| Compound | Space group | System | Functional | Remark | Result |
|---|---|---|---|---|---|
| amorphous Al$_2$O$_3$ surface with an OH density of 7.2 nm⁻² | - | reaction MoCl5 → MoCl4* + Cl* at a full inhibitor layer of pivalic acid (bound by tBuCOOH + OH* → C5H9O2* + H2O; 3.6 per nm²), simulation cell cross-section 1.11 nm² | rev-vdW-DF2//r2SCAN+rVV10 | not checked against measurements; from a constrained structure, not a true saddle; one patch of a glass that a learned potential made; the slab has a lower form | transition-state energy relative to the separated reactants 3.35 eV; activation energy from the adsorbed state 3.71 eV; E$_{TS}$(inhibited) − E$_{TS}$(uninhibited), each at its best site 4.76 eV |
| amorphous InZnO_x (In/Zn = 5/1) | - | In atom (neighbours O at 2.09, 2.13, 2.18, 2.25 and 2.32 Å; nearest metal Zn at 3.34 Å; 2.73 Å from the defect) at an O vacancy (charge +2; the missing O was bonded to 4 In and 1 Zn; nearest metals Zn at 2.2 Å, In at 2.5 Å, In at 2.6 Å, In at 2.7 Å and In at 2.8 Å) | r²SCAN | not checked against measurements; a learned potential made the glass; without the cell's charged background, about 0.2 eV higher per unit of positive charge; with the core hole its sign may differ | initial-state In 1s core-level binding energy shift relative to the In average in the defect-free film 0.55 eV; initial-state ΔBE(In 1s) vs. the same atom without the defect 0.45 eV |
| Al(CH$_3$)$_2$BrCl* on Al-terminated Al$_3$Ti(110) | - | - | optB88-vdW//rev-vdW-DF2 | the same calculation in rev-vdW-DF2 missed its lab check | E$_f$ [Al(s)/HBr(g)/CH$_4$(g)/HCl(g)/H$_2$(g) references] -2.89 eV |
| PtSi | Pnma | Si randomly substituted for Pt, 12% of Pt sites, equivalent to 6.0 per 100 total lattice sites | GGA-PBEsol | the perfect host distorts too; many defects may have changed form on relaxing | crystal density 11.1 g/cm3; volume change relative to the perfect crystal with the same number of lattice sites (uncertainty at least 0.5 percentage points) 1.4 % |
| V$_3$B$_4$ | Immm | crystal structure from r²SCAN, cell edges a, b, c in order of increasing length | GGA-PBEsol | - | Sharvin conductance per unit area through the (111) plane 0.827 ×10¹⁵ S/m² |
| monoclinic HfO$_2$ | - | Hf-site Y (YHf), spin state with total moment 1 μB for defect charge 0 and 0 μB for defect charge -1 | HISS | the same atoms are lower as another defect; the host itself traps this carrier about as well; this method missed its lab check | (-/0) thermodynamic transition level above the valence band edge 1.01 eV; (-/0) thermodynamic transition level below the conduction band edge 5.56 eV |
| 4H-SiC(0001), with one H on each top Si atom | - | band of the Si-H stretch of SiH bonded to three C (4 modes per cell) at the reacting site after the step Si-H* + MoO2Cl2 → Si-MoO2Cl* + HCl, 1.0 nm² cell | rev-vdW-DF2 | not checked against measurements; the product may have lower forms | infrared band strength per cell for out-of-plane polarisation 22 km/mol |
| Al(111) with adsorbed HfCl$_4$ and no other surface species or termination layer | - | molecularly adsorbed at 0.91 per nm² | rev-vdW-DF2 | - | closest bonding distance of adsorbate Hf to surface Al 2.88 angstrom |
| dissociation of adsorbed CH$_2$CHCHCH$_2$O into adsorbed CH$_2$CHCHCHO and H on Ru(0001) | - | - | optB88-vdW//rev-vdW-DF2 | not checked against measurements | ΔE of reaction with adsorbates at infinite separation -0.34 eV |
| gaseous BH(OEt)⁺ | - | singlet, cation of: ethoxohydridoboron | ωB97X-D3(BJ) | - | central atom–ligand distance d(B–H) 1.173 angstrom; B-O internuclear distance 1.211 angstrom; θ(H–B–O) 180 deg |
| one B atom on free-standing monolayer h-BN with a divacancy | - | - | rev-vdW-DF2 on r2SCAN+rVV10 geometries | r2SCAN+rVV10 missed the one such barrier measured; changing places with one of the sheet's atoms may be far easier; partly strain, at r2SCAN+rVV10's lattice constant | energy at the permeation saddle point (free-atom limit taken as zero) -9.81 eV; energy relative to an adatom on the pristine sheet (at the transition state for passing through) -9.15 eV |
| As_Si substitutional defect at the coincidence-site interface of tetragonal-phase WSi$_2$(110) and N-terminated TiN(111) | - | substituting on the most open Si site, one solute atom per 0.71 nm², matched at 4:9 surface cells, rotated by 0.2°, TiN strained by 1.2% and 0.4% | r²SCAN | not checked against measurements; an idealized interface, with no sites tried inside the TiN | segregation energy from substitutional solution in the WSi$_2$ bulk (negative when the solute is bound) -0.96 eV |
| OH-terminated amorphous InGaZnO$_4$ (6.9 OH nm⁻²) | - | O atom (bonded to 2 O) of intact adsorbed O3, coverage = 0.86/nm2 | HSE06 ΔSCF on r2SCAN+rVV10 geometries | not checked against measurements; one small patch, and a learned potential made the glass; the surface is metastable, as it has a lower form; a bond of the surface opens; less sure, as electrons probably drifted into a level that the hole pulls down | core-level O 1s binding-energy shift (relative to O bonded to 2 O in gaseous O3) -7.72 eV |
| gaseous AsH2(NH2) | - | name: aminoarsine | ωB97M-V//ωB97X-D3(BJ) | not checked against measurements | vertical ionization energy 9.90 eV; adiabatic ionization energy (AIE) 8.66 eV |
| complexation reaction [SnF$_2$(OH)$_2$(H$_2$O)$_2$] + HF ⇌ [SnF$_3$(OH)(H$_2$O)$_2$] + H$_2$O in aqueous medium | - | - | ωB97M-V/SMD//B3LYP-D4 with 12 explicit outer waters | not checked against measurements, and ωB97M-V/SMD's mean absolute error on binding constants is 1.8 log units | log K at 25 °C 3.7; standard free energy of reaction (ΔG°_r, 25 °C) -20.9 kJ/mol |
| gaseous TaCl(OEt) | - | name: chloro(ethoxo)tantalum | ωB97X-D3(BJ) | a ground state's spin is unsure | Hirshfeld charge q(Ta) 0.31 e; Hirshfeld charge q(Cl) -0.21 e; sum of Hirshfeld atomic charges over the ethoxo ligand -0.10 e; Hirshfeld spin density on Ta 1.00; Hirshfeld spin density on Cl 0.00; Hirshfeld spin on the OEt group 0.00 |